Computed values

1. gaseous AlMe2(NH3), name: amminedimethylaluminium: binary-encounter-Bethe (BEB) theory on G0W0 levels//ωB97X-D3(BJ) (remark: this method missed its lab check) peak total electron-impact ionization cross section 14.3 Å²
2. gaseous TeH(SiH3), name: hydrido(silyl)tellurium: binary-encounter-Bethe (BEB) theory on G0W0 levels//ωB97X-D3(BJ) (remark: this method missed its lab check) peak total electron-impact ionization cross section 10.9 Å²
3. gaseous NiI2, name: nickel diiodide: binary-encounter-Bethe (BEB) theory on G0W0 levels//ωB97X-D3(BJ) (remark: not checked against measurements) peak total electron-impact ionization cross section 13.6 Å², electron energy at the peak of the ionization cross section 61 eV
4. gaseous BMe3(NHMe2), name: (dimethylamine)trimethylboron: binary-encounter-Bethe (BEB) theory on Hartree-Fock orbitals with an ωB97M-V threshold (remark: this method missed its lab check) peak total electron-impact ionization cross section 19.5 Å²
5. gaseous PF3, name: phosphorus trifluoride: binary-encounter-Bethe (BEB) theory on G0W0 levels//ωB97X-D3(BJ) (remark: this method missed its lab check) peak total electron-impact ionization cross section 6.01 Å²
6. gaseous CoS, name: cobalt monosulfide: binary-encounter-Bethe (BEB) theory on Hartree-Fock orbitals with an ωB97M-V threshold (remark: not checked against measurements) peak total electron-impact ionization cross section 7.72 Å²
7. gaseous BMe2Et, name: ethyldimethylborane: binary-encounter-Bethe (BEB) theory on G0W0 levels//ωB97X-D3(BJ) (remark: this method missed its lab check) peak total electron-impact ionization cross section 14.7 Å²
8. gaseous SH(OiPr), name: hydrido(isopropoxo)sulfur: binary-encounter-Bethe (BEB) theory on Hartree-Fock orbitals with an ωB97M-V threshold (remark: this method missed its lab check) peak total electron-impact ionization cross section 12.9 Å²
9. gaseous AsH2(OiPr), name: isopropoxyarsine: binary-encounter-Bethe (BEB) theory on G0W0 levels//ωB97X-D3(BJ) (remark: this method missed its lab check) peak total electron-impact ionization cross section 15.1 Å²
10. gaseous NbPhF4, name: tetrafluoro(phenyl)niobium: binary-encounter-Bethe (BEB) theory on Hartree-Fock orbitals with an ωB97M-V threshold (remark: not checked against measurements) peak total electron-impact ionization cross section 18.1 Å², electron energy at the peak of the ionization cross section 93 eV
11. gaseous NbF4(NEtMe), name: (ethylmethylamido)tetrafluoroniobium: binary-encounter-Bethe (BEB) theory on Hartree-Fock orbitals with an ωB97M-V threshold (remark: not checked against measurements) peak total electron-impact ionization cross section 15.9 Å², electron energy at the peak of the ionization cross section 99 eV
12. gaseous InH(OiPr), name: hydrido(isopropoxo)indium: binary-encounter-Bethe (BEB) theory on Hartree-Fock orbitals with an ωB97M-V threshold (remark: this method missed its lab check) peak total electron-impact ionization cross section 13.9 Å²
13. gaseous PbS2, name: lead disulfide: binary-encounter-Bethe (BEB) theory on G0W0 levels//ωB97X-D3(BJ) (remark: this method missed its lab check; too low, as an outer core shell is left out) peak total electron-impact ionization cross section 12.5 Å²
14. gaseous SiH2Ph, name: dihydrido(phenyl)silicon: binary-encounter-Bethe (BEB) theory on G0W0 levels//ωB97X-D3(BJ) (remark: this method missed its lab check) peak total electron-impact ionization cross section 18.4 Å²
15. gaseous RhCp(C2Me2)(CO), name: (2-butyne)(carbonyl)(cyclopentadienyl)rhodium: binary-encounter-Bethe (BEB) theory on G0W0 levels//ωB97X-D3(BJ) (remark: not checked against measurements) peak total electron-impact ionization cross section 33.3 Å², electron energy at the peak of the ionization cross section 74 eV
16. gaseous EtPO3H2, name: ethylphosphonic acid: binary-encounter-Bethe (BEB) theory on G0W0 levels//ωB97X-D3(BJ) (remark: this method missed its lab check) peak total electron-impact ionization cross section 13.9 Å²
17. gaseous SnMe3Br, name: bromotrimethyltin: binary-encounter-Bethe (BEB) theory on G0W0 levels//ωB97X-D3(BJ) (remark: this method missed its lab check) peak total electron-impact ionization cross section 18.3 Å²
18. gaseous LaBr2, name: lanthanum dibromide: binary-encounter-Bethe (BEB) theory on G0W0 levels//ωB97X-D3(BJ) (remark: not checked against measurements) peak total electron-impact ionization cross section 16.0 Å², electron energy at the peak of the ionization cross section 55 eV
19. gaseous InH(NH3), name: amminehydridoindium: binary-encounter-Bethe (BEB) theory on Hartree-Fock orbitals with an ωB97M-V threshold (remark: this method missed its lab check) peak total electron-impact ionization cross section 8.47 Å²
20. gaseous B(OMe)2, name: dimethoxoboron: binary-encounter-Bethe (BEB) theory on G0W0 levels//ωB97X-D3(BJ) (remark: this method missed its lab check) peak total electron-impact ionization cross section 11.2 Å²
21. gaseous Cd(OH)2, name: dihydroxocadmium: binary-encounter-Bethe (BEB) theory on G0W0 levels//ωB97X-D3(BJ) (remark: this method missed its lab check) peak total electron-impact ionization cross section 8.89 Å²
22. gaseous Cu(MeCp)2, name: bis(methylcyclopentadienyl)copper: binary-encounter-Bethe (BEB) theory on Hartree-Fock orbitals with an ωB97M-V threshold (remark: not checked against measurements; its ionization threshold is unsure) peak total electron-impact ionization cross section 28.9 Å², electron energy at the peak of the ionization cross section 77 eV
23. gaseous SiMe3Br, name: bromotrimethylsilane: binary-encounter-Bethe (BEB) theory on Hartree-Fock orbitals with an ωB97M-V threshold (remark: this method missed its lab check) peak total electron-impact ionization cross section 15.9 Å²
24. gaseous In(O2CH)3, name: tris(formato)indium: binary-encounter-Bethe (BEB) theory on G0W0 levels//ωB97X-D3(BJ) (remark: this method missed its lab check) peak total electron-impact ionization cross section 18.6 Å²